Ba2CdUO6 in C2/m
functional: r²SCAN
theoretical Eg: 2.03 eV

La2OSe2 in Ibam
functional: HSE06
theoretical Eg: 1.51 eV

KCuAsCl6 in C2
functional: HSE06
theoretical Eg: 2.28 eV

Tl2YUSe4 in P2/m
functional: HSE06
theoretical Eg: 1.01 eV